First-principles data

compound; symmetry; case; functional; remark; result
non-crystalline In-Ga oxide of metal composition In:Ga = 2:1; -; O atom (bonded to 2 In and 1 Ga at 1.86 to 2.12 Å), defect-free quenched configuration #7; r2SCAN; "such values missed their lab check; a learned potential made the glass"; "¹⁷O C_Q 4.24 MHz; EFG asymmetry parameter η 0.57"
aqueous conversion of [Fe(C5H8NO4)(OH)(H2O)3]⁺ (octahedral, sextet, ligand bound by 1 amine N and 1 carboxyl O, protonated at carboxyl O) to [Fe(C5H8NO4)(OH)(H2O)4]⁺ (octahedral, sextet, ligand bound by 1 carboxyl O, protonated at amine N); -; "balanced by liquid water; ligand, in any protonation state: L-glutamate"; r²SCAN-D4/SMD//B3LYP-D4 with no outer waters; not checked against measurements; standard ΔG at 25 °C 0.2 kJ/mol
short-circuited Mo(110)/wurtzite Al0.67Sc0.33N(0001)/Mo(110) capacitor; -; 8 cation planes thick, ordered alloy with zigzag chains of the rarer cation, bcc Mo strained to fit the film, single domain, with Mg in place of all the outermost cations at its top interface, polarized toward the top interface; r²SCAN+rVV10; "not checked against measurements; an interface reacted"; "zero-field Pz of the mid-film structure (layered hexagonal reference) 105.2 μC cm⁻²; electric flux density D at mid-thickness of the film 105.7 μC cm⁻²; mid-film ε⊥ (vs. bulk clamped to the film's in-plane lattice) 0.1 %"
a bilayer of GaSe-type Ga2SSe (Se-Ga-Ga-S from the bottom) on GaSe in AbbA AccA stacking; -; sites lettered from the bottom, anions in capitals, strained to a common lattice; HSE06-D3(BJ) on r²SCAN+rVV10 geometries; "not checked against measurements; sensitive to the layer spacing, which this method didn't relax"; energy vs. the AbbA BaaB stacking 98.52 meV per unit cell
fluorinated monoclinic HfO2(-111) surface with 18.3 F atoms per nm²; -; one impact of a neutral 25 eV He atom, target at 0 K, bombarded at normal incidence, line of incidence 1.14 Å from F (1.0 Å above the surface) and 1.30 Å from Hf (0.5 Å deep), depth zero at the highest host atom, negative on the vacuum side; r²SCAN molecular dynamics; "the total energy wasn't well conserved; one trajectory, not a mean"; "instantaneous slab kinetic energy (t = 12.3 fs) 0.97 eV; instantaneous slab kinetic energy (t = 14.4 fs) 1.12 eV; instantaneous slab kinetic energy (t = 34.6 fs) 3.74 eV; instantaneous slab kinetic energy (t = 43.3 fs) 6.25 eV; instantaneous slab kinetic energy (t = 107.4 fs) 6.15 eV; instantaneous slab kinetic energy (t = 182.8 fs) 5.63 eV"
amorphous In-Ga-Zn oxide (In:Ga:Zn = 2:3:1); -; "O atom (neighbours Ga at 1.81 Å (which has 4 O), Zn at 1.90 Å (4 O), Zn at 2.00 Å (3 O); 3.02 Å from the defect) at an O vacancy (charge 0; the missing O was bonded to 2 In, 1 Ga and 1 Zn; nearest metals Zn at 1.4 Å, In at 1.8 Å, In at 2.3 Å, Ga at 2.7 Å and Ga at 3.8 Å), 1 eV broadening, energy scale calibrated to ZnO's measured peak"; LAK with a full core hole on r²SCAN geometries; "such values missed their lab check; a learned potential made the glass"; "oxygen K-edge XAS onset (0.25 Mb cross-section threshold) 532.11 eV; centre of gravity of the oxygen K-edge X-ray absorption spectrum over 528–548 eV 538.60 eV; E_peak (O K-edge XAS, peak 1 of 3) 535.5 eV; E_peak (O K-edge XAS, 2nd of 3 peaks) 540.7 eV; position of the 3rd of 3 oxygen K-edge X-ray absorption peaks 545.7 eV"
the reaction HCOOH* → COOH* + H* on Mo(110) precovered with 6.2 O per nm²; -; 1.12 nm² cell; optB88-vdW//rev-vdW-DF2; not checked against measurements; energy change of the surface reaction, each species adsorbed on its own -0.36 eV
CH3CH(CH3)OH* → CH3CH(CH3)O* + H* on Rh(111) with 2.5 Me-amd per nm²; -; 1.57 nm² cell, Me-amd: N,N'-dimethylacetamidinate; RPBE//rev-vdW-DF2; the reactant is unbound in this method, so this means little; activation energy from the adsorbed reactant 1.26 eV
zircon (ZrSiO4); -; N replacing O neighboring N replacing O, charge -1, spin 1/2, about C1 symmetry, nucleus: N with 1 Si at 1.71 Å and 2 Zr at 2.16 to 2.26 Å, part of the defect and with the most spin; HSE06; this charge is never the stable one; PAW-sphere p spin population of the atom 0.493 electrons
In-Ga-Zn oxide (amorphous, 3:1:1 metal atomic ratio); -; O atom (neighbours In at 2.11 Å (which has 5 O), In at 2.16 Å (5 O), In at 2.26 Å (5 O), In at 2.52 Å (6 O)), quenched structure 8, no defects, broadening of 1 eV, energy axis shifted so the ZnO peak matches experiment; r²SCAN with half a core hole; "such values missed their lab check; a learned potential made the glass"; "oxygen K-edge XAS onset (0.25 Mb cross-section threshold) 530.92 eV; centre of gravity of the oxygen K-edge X-ray absorption spectrum over 528–548 eV 538.11 eV; E_peak (O K-edge XAS, peak 1 of 3) 532.7 eV; E_peak (O K-edge XAS, 2nd of 3 peaks) 535.6 eV; position of the 3rd of 3 oxygen K-edge X-ray absorption peaks 538.4 eV"
layered hexagonal (held flat) GaN with Zn on 12.5% of the cation sites and Ge on 12.5% of the cation sites; -; stress-free, one quasi-random Ga36Zn6Ge6N48 cell; r²SCAN+rVV10; -; "effective coordination of Ga atoms 3.5; mean bond length of gallium atoms 1.937 Å; effective coordination of Ge atoms 4.0; mean bond length of germanium atoms 1.910 Å; effective coordination of Zn atoms 3.5; mean bond length of zinc atoms 1.996 Å"
Ca-Si co-doped wurtzite AlN with 16.7% Ca and 16.7% Si on the cation sites; -; (0001) film, in-plane biaxial strain 0%, a single quasi-random Al32Ca8Si8N48 configuration; HSE06 on r²SCAN+rVV10 geometries; this method missed its lab check; calculated energy gap (counting any defect levels) 3.68 eV
polar orthorhombic (Pca21) HfO2 with La on 3.12% of the cation sites and P on 3.12% of the cation sites; -; stress-free, one quasi-random Hf30LaPO64 cell, uniform polarization reversal with the polar and spacer layers swapping roles; r2SCAN; "not checked against measurements; another path to the same state is lower"; transition-state energy for polarization switching, relative to the initial polar state 59.8 meV per formula unit
hexagonal Ta2AlC; P6_3/mmc; additional atom of indium, on an Al site, having kicked out the Al atom; r2SCAN; -; "In magnetic moment 0 Bohr magnetons; defect relaxation volume 17.3 Å3; minimum In-Ta distance 2.88 Å; minimum In-Al distance 3.05 Å"
oxygen vacancy with incorporated hydrogen near the interface between amorphous La2O3 and the amorphous SiO2 beneath it; -; at a depth of 6.1 Å in amorphous La2O3 from interface 1; r2SCAN; "one site in one model; a nearby site is lower; a lower state of another sort isn't counted; a lower structure may be missing; the passivant doesn't stay bonded at the defect; its depth differs with its charge; not checked against measurements"; binding energy (positive if bound) relative to interstitial H 5.5 Å into the amorphous La2O3, Fermi level at the VBM of amorphous La2O3 0.24 eV
CH3OH on PF3/Ir(111) at a precoverage of 2.9 PF3/nm²; -; 1.03 nm² surface supercell; rev-vdW-DF2; -; "shortest adsorbate-to-substrate O–Ir bond distance 2.26 Å; d_C–H of the adsorbed species 1.10 Å; d_C–O of the adsorbed species 1.45 Å; d_O–H of the adsorbed species 0.98 Å"
3C-SiC; F-43m; Zn on Si's site, 3C polytype, charge -1, spin 1/2, about C3v symmetry, nucleus: C with 4 Si at 1.88 to 1.90 Å, 2.93 Å from the atom with the most spin, mean of 3 alike; PBEsol on HSE06 geometries; -; "isotropic ¹³C hyperfine coupling constant 10.0 MHz; ¹³C anisotropic hyperfine parameter b (A∥ = a + 2b) 4.99 MHz; ∫(ρ↑ − ρ↓) dV over the atom's Voronoi cell 0.046 electrons"
the reactant complex of the gas-phase ligand exchange TiHBr3 + BH3 → TiH2Br2 + BH2Br; -; singlet; PBE0-D3(BJ)//ωB97X-D3(BJ); not checked against measurements; enthalpy change from the free reactants at 298 K -208.7 kJ/mol
Cu(100) (clean surface); -; "C atom (in C5H5; bonded to H and 2 C, and to 2 Cu of the surface) of reacted MgCp2 (split into C5H5Mg (on Cu) and C5H5 (on Cu)), adsorbate coverage of 0.99 per nm²"; PBEsol ΔSCF on r²SCAN+rVV10 geometries; "its lab check passed, but had no case like this; other products may be lower"; C 1s binding energy (referenced to the Fermi level, calibrated to one measured line) 284.34 eV
gaseous ZnCp2; -; name: bis(cyclopentadienyl)zinc; binary-encounter-Bethe (BEB) theory on G0W0 levels//ωB97X-D3(BJ); this method missed its lab check; maximum total ionisation cross section by electron impact 26.7 Å²
In-Ga-Zn oxide (amorphous, 3:2:1 metal atomic ratio); -; "O atom (bonded to 1 In, 1 Ga and 2 Zn; 2.92 Å from the defect) at interstitial H (charge -1; as H on metal; nearest metals Zn at 1.7 Å, Zn at 1.8 Å, Ga at 3.1 Å, Zn at 3.1 Å and Ga at 3.2 Å)"; LAK on r²SCAN geometries; "such values missed their lab check; a learned potential made the glass; usually not the lowest form at this charge"; ¹⁷O C_Q 1.54 MHz
Y- and V-codoped o-ZrO2 (Pca2₁), Y at 6.25% and V at 6.25% of the cation sublattice; -; stress-free, one Zr28Y2V2O64 SQS, homogeneous ferroelectric reversal, oxygen shifting across the cation planes via the Pbcm phase; r²SCAN+rVV10; not checked against measurements; "transition-state energy for polarization switching, relative to the initial polar state 109.1 meV per formula unit; ΔE(reversed − initial), same dopant site occupancy 6.5 meV per formula unit; ½ΔP on switching, c-axis component 79.7 μC cm⁻²"
ordered inverse spinel zinc orthostannate; P4_122; As replacing O, Wyckoff site 8d, coordinated by 3 Zn and 1 Sn at an average distance of 2.04 Å; HSE06; "a lower state may be missing; the host's gap may be too narrow; not checked against measurements"; "(+/0) level relative to the valence band maximum 2.33 eV; (+/0) level's depth below the conduction band minimum 0.98 eV; (0/−) level relative to the valence band maximum 2.91 eV; (0/−) level's depth below the conduction band minimum 0.40 eV"
reaction Ru(CH2CHCH2)2(cod)* → Ru(CH2CHCH2)(cod)* + CH2CHCH2* on Ru(0001) precovered with 7.5 CO per nm²; -; 1.59 nm² cell, cod: 1,5-cyclooctadiene; harmonic transition-state theory on rev-vdW-DF2; "this method missed its lab check on clean surfaces' barriers; the barrier may be too high, as the path starts above the reactants' lowest state; the saddle has no imaginary mode on a rigid slab; a lower path may have been missed; the saddle is mainly another motion than the bond's breaking; may be too fast, as any rise to the separated fragments isn't counted"; "log10 of the forward rate constant in s⁻¹ at 200 °C 5.4; log10 of the forward rate constant in s⁻¹ at 300 °C 6.7; log10 of the forward rate constant in s⁻¹ at 400 °C 7.7"
fluorine-passivated wurtzite ZnO(10-10) with 11.9 fluorine atoms per nm²; -; ligand transfer F* + WCl6 → Cl* + WFCl5, which hands Cl to a top Zn atom (originally bonded to 4 F and 1 O), surface unit cell of 1.34 nm²; RPBE//r²SCAN+rVV10; "r2SCAN+rVV10 missed its lab check on barriers; the surface is metastable, as it has a lower form"; "Ea from the adsorbed state 0.92 eV; transition-state energy relative to the separated reactants 1.51 eV; energy barrier of the back reaction from the adsorbed products 0.60 eV; maximum energy climb along the path through desorption, from any state to a later one 1.51 eV"
sapphire (alumina); -; La replacing Al neighboring La replacing Al, charge +1, spin 1/2, about C1 symmetry, nucleus: Al with 6 O at 1.80 to 2.01 Å, 1.96 Å from the atom with the most spin; PBEsol on HSE06 geometries; -; "²⁷Al quadrupolar coupling constant 4.33 MHz; ∫(ρ↑ − ρ↓) dV over the atom's Voronoi cell -0.005 electrons"
trigonal Te; P3121; interstitial B; DD-RSH-CAM; "an unsure finite-size correction; a lower state may be missing; spin-orbit coupling matters here, and is left out; a charge may not be stable; this method missed its lab check"; "(+/0) level's depth below the conduction band minimum 0.22 eV; (0/−) level's depth below the conduction band minimum 0.07 eV"
gaseous GaH(OtBu); -; name: (tert-butoxo)hydridogallium; binary-encounter-Bethe (BEB) theory on G0W0 levels//ωB97X-D3(BJ); not checked against measurements; position of the maximum in the electron ionisation cross-section 76 eV
In-Ga-Zn oxide (amorphous, 1:3:2 metal atomic ratio); -; "O atom (bonded to 2 Ga and 1 Zn; 3.63 Å from the defect) at an O vacancy holding one H (charge +1; as H on metal; the missing O was bonded to 2 Ga and 1 Zn; nearest metals Ga at 1.8 Å, Zn at 2.0 Å, Ga at 2.8 Å, Zn at 3.3 Å and Ga at 3.5 Å)"; HSE06 on r²SCAN geometries; "such values missed their lab check; a learned potential made the glass; includes a lasting rearrangement of the glass"; ¹⁷O C_Q 5.88 MHz
a Si dangling bond (backed by three O) with added CH3 near the interface of SiO2 on the polar faces of 4H-SiC; -; 4.6 Å into the amorphous SiO2 from interface 1, the Si face, (0001), of 4H-SiC against SiO2; HSE06; "one site in one model; shallow levels aren't counted; a lower structure may be missing"; stable charge state across the 4H-SiC band gap 0.00 e
bixbyite indium oxide; Ia-3; N replacing O, total magnetic moment 2 μB for q = +3 and 1 μB for q = +2; DD-r²SCAN; "the host also self-traps holes; such barriers missed their lab check, and real ones can be far lower"; "classical h⁺ capture barrier (CCD curve crossing, q_initial = +2) 0.04 eV; activation barrier for capture of a hole at charge +2, Marcus model 0.02 eV"
Pt adatom on freestanding monolayer 1T-ZrS2; -; -; r²SCAN+rVV10; "at one charge the adatom has sunk in, nearly as a split interstitial; one charge is never the lowest in HSE06 (negative U); such values missed their lab check"; "(2+/+) level relative to the valence band maximum 0.01 eV; (2+/+) level's depth below the conduction band minimum 1.53 eV; CTL (+2/+1) w.r.t. vacuum -6.79 eV"